Computed values

When monoclinic Ce2Rb2Se6Zr (C2/m, monoclinic) is calculated with r2SCAN+rVV10, the electron mass (along b) is 0.86 m_e, the electron mass (at 20° from the normal to the bc plane) is 1.2 m_e and the electron mass (at 13° from [10−1]) is 2.4 m_e.

We ran r2SCAN+U on triclinic O8P2V3 (P-1, triclinic) and found that its electron mass (at 24° from [111]) is 2.4 m_e, its electron mass (at 4° from a) is 5.8 m_e and its electron mass (at 13° from [01−1]) is 35 m_e.

When monoclinic AsBi2PSr6 (P21/c, monoclinic) is calculated with r2SCAN+rVV10, the electron mass (along b) is 0.14 m_e and the electron mass (across that direction) is 0.17 m_e.

We ran r2SCAN+rVV10 on triclinic C17H11Br2NO2 (P-1, triclinic) and found that its electron mass (at 3° from b) is 2.7 m_e, its electron mass (at 14° from a) is 17 m_e and its electron mass (at 5° from the normal to the ab plane) is 48 m_e.